{"formula": "underdense amorphous InGaZnO4 of density 4.75 g/cm³", "case": "O atom (bonded to 3 In and 1 Ga at 1.91 to 2.65 Å), defect-free quenched configuration #2", "xc": "r2SCAN with semicore states", "remark": "such values missed their lab check; a learned potential made the glass", "¹⁷O QCC (C_Q) [MHz]": 4.30}